Calculated properties

With r2SCAN+U shifted to the HSE06 gap, we obtain for Mn4Ac2Ba2O11 [Cmmm] a real part of the refractive index for E ∥ a at 589 nm of 2.67, a refractive index at 589 nm for light polarized along b of 2.52 and a real part of the refractive index for E ∥ c at 589 nm of 2.71. Calculations on WPuCsO6 [Imma] with r2SCAN shifted to the HSE06 gap yield a real part of the refractive index for E ∥ a at 589 nm of 2.25, a refractive index at 589 nm for light polarized along b of 2.46 and a real part of the refractive index for E ∥ c at 589 nm of 2.31. With r2SCAN shifted to the HSE06 gap, we obtain for Ge2SiS6 [Ibam] a real part of the refractive index for E ∥ a at 589 nm of 2.44, a refractive index at 589 nm for light polarized along b of 2.41 and a real part of the refractive index for E ∥ c at 589 nm of 2.44. Calculations on ZrHg3O2F6 [P-3m1] with r2SCAN+rVV10 shifted to the HSE06 gap yield an ordinary refractive index at 589 nm of 1.79 and a real part of the refractive index for E ∥ c at 589 nm of 1.63. Calculations on VAg3SeS3 [R3m] with r2SCAN+rVV10 shifted to the HSE06 gap yield an ordinary refractive index at 589 nm of 3.04 and a real part of the refractive index for E ∥ c at 589 nm of 3.09. Calculations on C16H13N3O3 [R3] with r2SCAN+rVV10 shifted to the HSE06 gap yield an ordinary refractive index at 589 nm of 1.84 and a real part of the refractive index for E ∥ c at 589 nm of 1.86. With r2SCAN shifted to the HSE06 gap, we obtain for Cu2YBa2TlO7 [P4/mmm] an ordinary refractive index at 589 nm of 2.70 and a real part of the refractive index for E ∥ c at 589 nm of 2.28. With r2SCAN+U shifted to the HSE06 gap, we obtain for cobalt(III) phosphate (CoPO4) [Pca21] a real part of the refractive index for E ∥ a at 589 nm of 1.85, a refractive index at 589 nm for light polarized along b of 1.88 and a real part of the refractive index for E ∥ c at 589 nm of 1.87. With r2SCAN shifted to the HSE06 gap, we obtain for Na3LiTi2Si4O14·2H2O [C2/c] a principal refractive index at 589 nm (11° from a) of 1.71, a refractive index at 589 nm for light polarized along b of 1.72 and an index of refraction at 589 nm for light polarized 10° from the c-axis of 1.74. With r2SCAN+U shifted to the HSE06 gap, we obtain for VScZnO4 [C2/m] a real part of the refractive index for E ∥ c at 589 nm of 2.06, a refractive index at 589 nm for light polarized along b of 2.07 and a RI (589 nm, ⊥ bc plane) of 2.10. Calculations on Ba8AsP3Br4 [R-3m] with r2SCAN+rVV10 shifted to the HSE06 gap yield an ordinary refractive index at 589 nm of 2.70 and a real part of the refractive index for E ∥ c at 589 nm of 2.66. With r2SCAN+rVV10 shifted to the HSE06 gap, we obtain for C14H17NO2 [P21] a refractive index at 589 nm for light polarized along b of 1.61, a RI (589 nm, ⊥ bc plane) of 1.77 and a real part of the refractive index for E ∥ c at 589 nm of 1.82.